Computed values

[LAK on r2SCAN geometries] Si3Ge (P-4m2) with B on 12.5% of the Ge sites (1.5×10²¹ cm⁻³), ordered alloy, periodic array of neutral dopants, at the undoped r2SCAN lattice, no spin-orbit coupling (remark: not checked against measurements): shift on doping of the lowest level into which the conduction band edge splits = 0.131 eV, spectral weight of the lowest level into which the conduction band edge splits = 83 %, shift on doping of the second-lowest level into which the conduction band edge splits = 0.423 eV, spectral weight of the second-lowest level into which the conduction band edge splits = 15 %
[HSE06 on r2SCAN geometries] Sb-doped InGaZnO4 (R3m, 25% of In sites substituted, 3.1×10²¹ cm⁻³), crystal with Ga and Zn in separate layers, periodic array of neutral dopants, at the undoped r2SCAN lattice, no spin-orbit coupling (remark: not checked against measurements; the conduction band edge is ill-defined): shift on doping of the lowest level into which the conduction band edge splits = -1.787 eV, spectral weight of the lowest level into which the conduction band edge splits = 48 %, shift on doping of the second-lowest level into which the conduction band edge splits = 1.000 eV, spectral weight of the second-lowest level into which the conduction band edge splits = 49 %
[LAK on r2SCAN geometries] 3C-SiC (F-43m) at a substitutional N doping level of 7.6×10²⁰/cm³ (1.56% of C sites), periodic array of neutral dopants, at the undoped r2SCAN lattice, no spin-orbit coupling (remark: not checked against measurements): shift on doping of the lowest level into which the conduction band edge splits = -0.145 eV, spectral weight of the lowest level into which the conduction band edge splits = 33 %, shift on doping of the second-lowest level into which the conduction band edge splits = -0.017 eV, spectral weight of the second-lowest level into which the conduction band edge splits = 67 %
[TASK on r2SCAN geometries] Si (Fd-3m) with Bi on 1.56% of the Si sites (7.7×10²⁰ cm⁻³), periodic array of neutral dopants, at the undoped r2SCAN lattice, no spin-orbit coupling (remark: not checked against measurements): shift on doping of the lowest level into which the conduction band edge splits = -0.114 eV, spectral weight of the lowest level into which the conduction band edge splits = 82 %, shift on doping of the second-lowest level into which the conduction band edge splits = 0.066 eV, spectral weight of the second-lowest level into which the conduction band edge splits = 11 %
[TASK on r2SCAN geometries] P63mc 4H-SiC with 2.08% N occupancy of the Si sublattice (1.0×10²¹ cm⁻³), periodic array of neutral dopants, site beside 4 C (hexagonal), at the undoped r2SCAN lattice, site symmetry 3m, no spin-orbit coupling (remark: not checked against measurements; another form is close in energy, and other methods may prefer it): shift on doping of the lowest level into which the conduction band edge splits (majority spin) = -0.140 eV, spectral weight of the lowest level into which the conduction band edge splits (majority spin) = 21 %, shift on doping of the second-lowest level into which the conduction band edge splits (majority spin) = 0.087 eV, spectral weight of the second-lowest level into which the conduction band edge splits (majority spin) = 65 %, shift on doping of the third-lowest level into which the conduction band edge splits (majority spin) = 0.173 eV, spectral weight of the third-lowest level into which the conduction band edge splits (majority spin) = 9 %
[HSE06 on r2SCAN+rVV10 geometries] 2H-WS2 (P63/mmc) with 12.5% of the W atoms replaced by V (2.3×10²¹ cm⁻³), bulk layered crystal, periodic array of neutral dopants, at the undoped r2SCAN+rVV10 lattice, no spin-orbit coupling (remark: not checked against measurements): shift on doping of the lowest level into which the conduction band edge splits (minority spin) = 0.136 eV, spectral weight of the lowest level into which the conduction band edge splits (minority spin) = 69 %, shift on doping of the second-lowest level into which the conduction band edge splits (minority spin) = 0.238 eV, spectral weight of the second-lowest level into which the conduction band edge splits (minority spin) = 24 %
[HSE06 on r2SCAN+rVV10 geometries] 2H-MoS2 (P63/mmc) with 6.25% of the S atoms replaced by As (2.3×10²¹ cm⁻³), bulk layered crystal, periodic array of neutral dopants, at the undoped r2SCAN+rVV10 lattice, no spin-orbit coupling (remark: not checked against measurements): shift on doping of the lowest level into which the conduction band edge splits = 0.042 eV, spectral weight of the lowest level into which the conduction band edge splits = 80 %, shift on doping of the second-lowest level into which the conduction band edge splits = 0.093 eV, spectral weight of the second-lowest level into which the conduction band edge splits = 14 %
[TASK on r2SCAN geometries] crystalline germanium (Fd-3m) with 3.4×10²⁰ cm⁻³ of gallium impurities occupying 0.781% of the lattice sites, periodic array of neutral dopants, at the undoped r2SCAN lattice, no spin-orbit coupling, conduction band edge taken at L (remark: not checked against measurements): shift on doping of the lowest level into which the conduction band edge splits = 0.021 eV, spectral weight of the lowest level into which the conduction band edge splits = 74 %, shift on doping of the second-lowest level into which the conduction band edge splits = 0.068 eV, spectral weight of the second-lowest level into which the conduction band edge splits = 22 %